Calculated properties

r²SCAN gives TbHfON (space group R3m) a mean atomic volume of 12.9 Å^3/atom.

r2SCAN+U gives ZnGa8V7O24 (space group P-3m1) a mean atomic volume of 10.3 Å^3/atom.

rev-vdW-DF2 predicts that ScGa$_{7}$Se$_{20}$ (space group Cm) has a mean atomic volume of 25.2 Å^3/atom.

r²SCAN predicts that Ba$_{2}$Fe$_{2}$O$_{7}$ (space group R3m) has a mean atomic volume of 15.9 Å^3/atom.

r2SCAN+rVV10 predicts that TlAgHgSe$_{3}$ (space group Cm) has a mean atomic volume of 28.8 Å^3/atom.

HSE06+D3 gives CuHg2InSe4 (space group Cm) a mean atomic volume of 25.8 Å^3/atom.

r2SCAN+rVV10 predicts that Ca$_{4}$MgO$_{5}$ (space group I4) has a mean atomic volume of 12.8 Å^3/atom.

r2SCAN+rVV10 predicts that MgGa$_{2}$GeN$_{4}$ (space group Pmn2$_{1}$) has a mean atomic volume of 11.5 Å^3/atom.